Calculations on Sn7GeW8O33 (space group P1) with r2SCAN+U yield a magnetic moment of 0.00 μB/atom.
With r²SCAN, we obtain for monoclinic Ba₃SnSi₂O₈ (space group C2) a magnetic moment of 0.00 μB/atom.
Calculations on tetragonal Cu-Pb-Bi compound CuPb₂Bi₂ (space group P4bm) with r²SCAN yield a magnetic moment of 0.00 μB/atom.
With r2SCAN+rVV10, we obtain for ilmenite-type ZnGeO3 (space group R-3) a magnetic moment of 0.00 μB/atom.
Calculations on monoclinic NaCaAlTeO₆ (space group P2₁) with r2SCAN+rVV10 yield a magnetic moment of 0.00 μB/atom.
With r2SCAN+U, we obtain for Fe31O48 (space group R3) a magnetic moment of 0.03 μB/atom.
Calculations on tetragonal magnesium hafnium nitride (Mg₆Hf₉N₁₆) (space group P4̄2m) with HSE06 yield a magnetic moment of 0.00 μB/atom.
With r²SCAN, we obtain for monoclinic Ag₇Se₂S₂ (space group Cm) a magnetic moment of 0.00 μB/atom.